Calculated properties

Rb₂NiTe₂ in Immm, No. 71 was studied in hybrid DFT (HSE06), where its theoretical bandgap equals 1.35 eV. The neutral Sn self-interstitial (Snᵢ) in SnMgO₂ in P2₁/m, No. 11 (relative to the pure elements, supercell of 32 atoms) was studied in revPBE+D3(BJ) (remark: doubtful: it includes the strain energy of another functional's geometry), where its E_form equals 1.60 eV. Within PBE+D3(BJ), a sheet of W2MoS4Se2 in Cm (2 layers) is found to have a cleavage energy E_cl of 0.59 J/m². Within SCAN, the neutral As vacancy (V(As)) (site 4 of 5) in ordered In₀.₈Ga₀.₂As in Cm, No. 8 (30-site supercell) is found to have a theoretical HOMO-LUMO gap of 0.000 eV. Within DFT (r2SCAN), Sb replacing Ta (Sb(Ta)) in TaWS₃Te in P3m1, No. 156 (site fraction 1/4) (remark: doubtful: it includes the strain energy of another functional's geometry) is found to have an energy of substitution of 4.51 eV. The (010) surface of NbVO5 in Cm (5.6 Å film) was studied in hybrid DFT (HSE06), where its theoretical minimum vertical band gap equals 3.348 eV. Within HSEsol, the (110) surface of chalcopyrite MgSiAs₂ (t_film = 4.2 Å) is found to have an ionization energy of 5.86 eV. Within WC, the (111) surface of Ni (t_film = 10.0 Å) is found to have a near-Fermi-level density of states (DOS, window half-width ≈ 0.2 eV) of 1.702 states/eV per atom, a spin polarization around the Fermi energy of -80.02 % and a largest local magnetic moment (spin contribution) of 0.683 Bohr magnetons. The (100) surface of monoclinic ZrO2 in P21/c (5.1 Å film) was studied in DFT (PBEsol), where its surface energy γ equals 1.48 J/m². Experiment gives ZrO2 (monoclinic, P21/c) a mean surface energy of 3.4 J/m² (surface enthalpy, anhydrous surface, averaged over facets, calorimetry on nanoparticles). Within PBE0, Si2Ge3C3 in R3m (remark: doubtful: it includes the strain energy of another functional's geometry) is found to have a ΔE_mix vs. P4̄3m Si₅C₃ and P4̄3m Ge₅C₃ of 42.35 meV atom⁻¹. A neutral Sb-on-Al antisite in Al4Sb3As in P-43m (32-atom cell, from the pure elements) was studied in DFT (LDA) (remark: doubtful: it includes the strain energy of another functional's geometry), where its E_form equals 1.57 eV. The (110) surface of chalcopyrite CuAlSe₂ (t_film = 7.9 Å) was studied in DFT (PBEsol), where its surface energy γ equals 0.46 J/m².